First-principles data

Crystal  Case  Theory  Remark  Result
low quartz (silicon(IV) oxide)  Hᵢ–F_O center, in its lowest form at each charge  DD-r2SCAN  not checked against measurements  lowest eigenvalue of the elastic dipole tensor in charge state 0 (positive for lattice expansion) 2.8 eV; P2 (q = 0), elastic dipole tensor eigenvalue with P1 ≤ P2 ≤ P3 (positive for expansion) 6.3 eV; maximum eigenvalue of the elastic dipole tensor Pij for q = 0 (positive = expansive) 9.2 eV
amorphous InGaZnO4 of low density (4.75 g/cm³)  In atom (bonded to 6 O; 3.78 Å from the defect) at an O vacancy holding one H (charge +1; as H on metal; the missing O was bonded to 3 In; nearest metals In at 2.0 Å, In at 2.2 Å, In at 2.3 Å, Ga at 3.2 Å and Zn at 3.6 Å)  DFT (r2SCAN)  not checked against measurements; a learned potential made the glass; without the cell's charged background, about 0.2 eV higher per unit of positive charge; with the core hole its sign may differ  initial-state indium 1s core-electron binding energy minus its mean value in the film without defects -0.18 eV; In 1s binding energy shift without final-state effects, relative to the same atom in the absence of the defect 0.10 eV
CO adsorbed on the N/Ti-terminated TiN(100) surface  -  RPBE//rev-vdW-DF2  the same calculation in rev-vdW-DF2 missed its lab check  ΔE_ads (negative for stable adsorption) -0.49 eV; ΔEf (vs. CH₄(g), H₂O(g), H₂(g)) 2.23 eV
free-standing (100) slab of nonpolar orthorhombic (Pbcn) HfO₂ with 6 cation layers  indexed on a 4.9 × 5.7 × 5.2 Å cell, at -3% biaxial strain, bare  PBEsol on r2SCAN+rVV10 geometries  not checked against measurements  E_bulk(parent crystal, same strain) − E_bulk(monoclinic P21/c, unstrained) 165.1 meV per cation
boron impurity at the (10-12)[1-210] symmetric tilt boundary in hexagonal close-packed ruthenium  substituting for Ru 2.9 Å from the boundary plane, one solute atom per 0.69 nm²  DFT (r2SCAN)  this method missed its lab check  segregation energy relative to an interstitial site in bulk Ru (negative = favorable segregation) -0.08 eV
an interstitial O2 molecule in amorphous Ga-Zn oxide (Ga:Zn = 1:2)  at a site beside a void where it rests at charge 0 as a triplet O2 molecule, with O bonded to no metal, and O bonded to no metal, Fermi level at the conduction band minimum, against O2 gas  HSE06 (relaxed in HSE06)  a learned potential made the glass; not checked against measurements, and a related check on crystals missed; without dispersion; one site in one model; includes a lasting rearrangement of the glass  defect formation energy E^f[X^q] for q = -1 0.61 eV
amorphous In-Ga-Zn oxide (In:Ga:Zn = 2:3:1)  O atom (bonded to 2 In, 1 Ga and 1 Zn; 3.38 Å from the defect) at interstitial H (charge -1; as a hydroxyl; nearest metals Zn at 2.5 Å, Ga at 2.5 Å, Ga at 2.6 Å, Ga at 2.8 Å and Ga at 3.2 Å)  LAK on r2SCAN geometries  such values missed their lab check; a learned potential made the glass; metals trap two of the electrons, and in HSE06 such forms are almost never as stable as charge +1  electric quadrupole coupling constant C_Q of the O-17 nucleus -2.34 MHz
Al substituting for Sn in free-standing monolayer 1T-SnS₂  -  rev-vdW-DF2  a carrier spreads over the cell; its spin or shape changed in this method; a lower bound, as the guest's own compounds aren't counted; not checked against measurements  ΔEf, neutral charge state, Sn-rich, Al supplied by fcc Al -0.36 eV; ΔEf, neutral charge state, S-rich, Al supplied by fcc Al -1.47 eV
wurtzite GaN with 4.17% Sr and 4.17% Sn on the cation sublattice  stress-free, one quasi-random Ga44Sr2Sn2N48 cell, single domain  DFT (r2SCAN)  not checked against measurements  e33 piezoelectric coefficient 0.78 C m⁻²; e31 piezoelectric coefficient -0.40 C m⁻²; e15 piezoelectric coefficient -0.31 C m⁻²; e31,f -0.62 C m⁻²
single Mn atom on freestanding pristine monolayer GaS  -  r2SCAN+rVV10  not checked against measurements; a trap on the path costs more to leave; assumes that the spin changes freely  penetration barrier through the sheet from the landing site 0.62 eV
gaseous Rh(acac)(chd)  name: (acetylacetonato)(1,3-cyclohexadiene)rhodium  r2SCAN-D4//ωB97X-D3(BJ)  not checked against measurements  vertical ionization potential 7.09 eV; IE_ad 6.88 eV; adiabatic EA 0.19 eV; E(neutral) − E(anion) at the anion's equilibrium geometry 0.83 eV
transition state of the gas-phase oxidative addition Ir(MeCp) + NH3 → IrH(MeCp)(NH2)  singlet path  ωB97X-D3(BJ)  -  N···H separation in the bond undergoing cleavage 1.30 Å; Mayer bond order of the breaking N–H bond 0.46; Ir-N distance (forming bond) 2.01 Å; Mayer bond order of the incipient Ir···N bond 0.66; Ir-H distance (forming bond) 1.71 Å; Mayer bond order of the incipient Ir···H bond 0.56
bare rutile TiO2(110)  surface O atom (bonded to 2 Ti, and to Mo of the adsorbate; level with the adsorbate-free surface's top heavy atom; one of 2 alike) beside the adsorbed product of the step MoO2Cl2 → MoO2Cl* + Cl*, coverage 0.87 per nm²  HSE06 ΔSCF on r2SCAN+rVV10 geometries  its lab check passed, but had no case like this; the product may have lower forms  EB(O 1s) (adsorbate-free surface E_vac = 0, calibrated to one experimental line) 536.09 eV; O 1s CLS relative to the substrate component -0.05 eV
gaseous Ti(NMe2)3  name: tris(dimethylamido)titanium  binary-encounter-Bethe (BEB) theory on Hartree-Fock orbitals with an ωB97M-V threshold  not checked against measurements; Hartree-Fock's electronic state may differ from DFT's  maximum total electron ionization cross section σ_max 27.2 Å²; incident electron energy at maximum ionization cross section 76 eV
bare (111) face of copper  H2O adsorbed on a full inhibitor layer of methanethiol (bound by MeSH → CH3S* + ½ H2; 6.1 per nm²), 1.48 nm² cell  rev-vdW-DF2//r2SCAN+rVV10  r2SCAN+rVV10 missed its lab check on layers' densities and losses  energy change on adsorption of the intact molecule (negative if bound) -0.24 eV
a-Si₃N₄ surface bearing 4.3 NH₂ groups and 4.3 NH groups per nm²  reaction N-H* + Hf(NMe2)4 → N-Hf(NMe2)3* + HNMe2 (Hf(NMe2)4 = tetrakis(dimethylamido)hafnium) at a full inhibitor layer of pivalic acid (bound by tBuCOOH + NH2* → C5H9O2* + NH3; 3.4 per nm²), 1.16 nm² cell, gas at 10 Pa  transition-state theory on optB88-vdW//r2SCAN+rVV10  not checked against measurements; from a constrained structure, not a true saddle; its edge-sharing tetrahedra may be unusually reactive; one patch of a glass that a learned potential made; the slab has a lower form; with estimated vibrations  log10 of the rate constant from the adsorbed state in s⁻¹ at 250 °C -85.0